Computed values

In3Ga3P5As [P3m1], neutral P-on-Ga antisite (site 2 of 3), 36-atom cell by DFT (LDA) => total spin moment ms of the cell 0.000 Bohr magnetons, max. atomic spin moment ms 0.000 Bohr magnetons
Ca4Ti4O11 [Pm], neutral Ti vacancy (5-fold site), 38-atom cell by SOGGA11 => total spin moment ms of the cell 0.000 Bohr magnetons, max. atomic spin moment ms 0.000 Bohr magnetons
ordered TaW0.5Mo0.5S4 [P3m1], Ta-site vanadium (site 1 of 2), 1-in-6 replacement by HISS (remark: doubtful: the run may have ended in a false, metastable or unconverged electronic or spin state) => total spin moment ms of the cell 5.868 Bohr magnetons
Cr2NbMoN4 [P3m1], neutral N self-interstitial, supercell of 32 atoms by DFT-HSE06 (remark: doubtful: the cells may be in different spin or electronic states, so their differences needn't come from the stated change) => total spin moment ms of the cell 2.562 Bohr magnetons
fergusonite YNbO4 [C2/c], Ga substituting for Nb, 1 in 4 by DFT-r2SCAN => total spin moment ms of the cell 2 Bohr magnetons, max. atomic spin moment ms 0.674 Bohr magnetons
KNa2BO3 [Pmmn], Na-site Sr, 1-in-8 replacement by DFT (LDA) (remark: doubtful) => total spin moment ms of the cell 0.004 Bohr magnetons, max. atomic spin moment ms 0.001 Bohr magnetons
monoclinic ZnMoO4, Zn-site Mn, 1-in-4 replacement by DFT-PBEsol => total spin moment ms of the cell 5 Bohr magnetons, max. atomic spin moment ms 3.866 Bohr magnetons
ilmenite-type CdSnO3, Sn-site Bi, 1-in-8 replacement by WC (remark: doubtful) => total spin moment ms of the cell 0.481 Bohr magnetons, max. atomic spin moment ms 0.069 Bohr magnetons
Mg3Cd3S2Se4 [P3m1], Cd-site Sb (next to 3 S and 1 Se), 1-in-12 replacement by DFT-PBEsol (remark: doubtful: the moment doesn't fit the electron count, so bands are partly filled on this k-mesh) => total spin moment ms of the cell 0.778 Bohr magnetons, max. atomic spin moment ms 0.246 Bohr magnetons
elpasolite-type K2LiFeF6, F-site O, 1-in-24 replacement by DFT-r2SCAN => total spin moment ms of the cell 19 Bohr magnetons, max. atomic spin moment ms 4.159 Bohr magnetons
trirutile Ta2VO6, vanadium-site Ti, 1-in-4 replacement by BEEF-vdW (remark: not the ground state) => total spin moment ms of the cell 10.97 Bohr magnetons, max. atomic spin moment ms 2.392 Bohr magnetons
PbCl2-type CaF2, neutral N interstitial, supercell of 48 atoms by r²SCAN+D3(BJ)-ATM => total spin moment ms of the cell 1 Bohr magnetons, max. atomic spin moment ms 0.505 Bohr magnetons
ZnCrAlS4 [Imma], neutral S vacancy (next to 1 Al, 2 Cr and 1 Zn), supercell of 28 atoms by PBEsol+SOC => total spin moment ms of the cell 12 Bohr magnetons, max. atomic spin moment ms 2.928 Bohr magnetons, max. abs. orbital moment on a single atom 0.022 Bohr magnetons
CsNiC2N2Cl [I4/mmm], neutral Ni self-interstitial, supercell of 28 atoms by DFT-r2SCAN => total spin moment ms of the cell 4.002 Bohr magnetons, max. atomic spin moment ms 1.610 Bohr magnetons
cubic BaZrO3 [Pm-3m], Cr substituting for Zr, 12.5% Cr by DFT-r2SCAN => total spin moment ms of the cell 2 Bohr magnetons, max. atomic spin moment ms 1.950 Bohr magnetons
InP, In-site Pd, 1-in-16 replacement by DFT-r2SCAN (remark: doubtful: the moment doesn't fit the electron count, so bands are partly filled on this k-mesh) => total spin moment ms of the cell 1.889 Bohr magnetons, max. atomic spin moment ms 0.572 Bohr magnetons
hexagonal ZnTiO3, Ti-site Ir, with 12.5% iridium by PBEsol+SOC (remark: doubtful) => total spin moment ms of the cell 0.236 Bohr magnetons, max. atomic spin moment ms 0.138 Bohr magnetons, max. abs. orbital moment on a single atom 0.304 Bohr magnetons
tetragonal SrHfO3 [I4/mcm], Rh substituting for Hf, 1 in 6 by DD-r²SCANH => total spin moment ms of the cell 1 Bohr magnetons
SrO2 [Cmcm], Bi substituting for Sr, 1 in 12 by DFT-PBEsol => total spin moment ms of the cell 1 Bohr magnetons, max. atomic spin moment ms 0.265 Bohr magnetons
rhombohedral β-CuCNS, Cu-site vanadium, with 12.5% vanadium by LDA+U => total spin moment ms of the cell 4.002 Bohr magnetons, max. atomic spin moment ms 2.843 Bohr magnetons
α-Zn3V2O8, vanadium-site Pt, 1-in-4 replacement by DFT-r2SCAN => total spin moment ms of the cell 1 Bohr magnetons, max. atomic spin moment ms 0.340 Bohr magnetons
NaBH4 [P42/nmc], Zn substituting for B, 1 in 8 by DFT-PBEsol => total spin moment ms of the cell 1 Bohr magnetons, max. atomic spin moment ms 0.159 Bohr magnetons
SnGe8Si3 [P3m1], P substituting for Ge (site 1 of 8), 1 in 32 by DFT-PBEsol (remark: doubtful: the moment doesn't fit the electron count, so bands are partly filled on this k-mesh) => total spin moment ms of the cell 0.587 Bohr magnetons, max. atomic spin moment ms 0.032 Bohr magnetons
ordered MnClBr0.5I0.5 [Cm], neutral Cl vacancy (site 2 of 2), supercell of 24 atoms by rVV10 => total spin moment ms of the cell 0.985 Bohr magnetons, max. atomic spin moment ms 4.472 Bohr magnetons